DFT results

WC predicts that a (100) film of TaMoGe2Si2 (about 8 Å thick (on the ordered crystal's own axes)) has a density of states within about 0.2 eV of the Fermi level of 0.596 states/eV per atom. DFT-PBEsol predicts that tetragonal Nb4N3(100) (10.9 Å thick) has a density of states within about 0.2 eV of the Fermi level of 0.446 states/eV per atom. optB88-vdW gives a (110) surface slab of CdPtY (≈8 Å thick, Cd → Hg substitution at the outermost Cd sites) a density of states within about 0.2 eV of the Fermi level of 0.611 states/eV per atom. DFT-PBEsol gives 4H-Ag(0001) (4.7 Å thick) a density of states within about 0.2 eV of the Fermi level of 0.301 states/eV per atom.